DFT results

When Cu₄Sc₃YSi₄ in No. 12 is calculated with BEEF-vdW (remark: doubtful: the cell and its end members may not have kept one structure), the alloy formation enthalpy from the P63/mmc parent compounds YCuSi and ScCuSi is 8.523 meV per atom.